Computed values

Formula; Symmetry; System; Theory; A(¹³C) principal value (smallest in magnitude) [MHz]; ¹³C hyperfine tensor eigenvalue with the second-largest absolute value [MHz]; Largest-magnitude principal value of the ¹³C hyperfine tensor [MHz]; Core-polarization contribution to the ¹³C isotropic hyperfine coupling constant [MHz]
4H-SiC; P63mc; interstitial Ti, 4H polytype, charge +2, spin 1, about C3v symmetry, nucleus: C with 4 Si at 1.78 to 1.90 Å, 3.99 Å from the atom with the most spin, mean of 3 alike; HSE06 hybrid DFT; 4.23; 4.27; 6.35; -0.35